* second intermediate in the aqueous cleavage of the Ti-N bond of TiF3-NHTi(OH)3 (a cluster model of the oxidised surface of a nitride of Ti) by H2O2 (keeping its O-O bond), 3 further explicit waters, etchant at 1 mol/L, a path on which the metal first binds the new group; at this point: with the bond whole and a new group other than water on the metal: ωB97M-V/SMD//B3LYP-D4 WBI(Ti–N_leaving) 0.47, q_IAO(central Ti) 1.60 e, IAO partial charge of the leaving nitrogen atom -0.95 e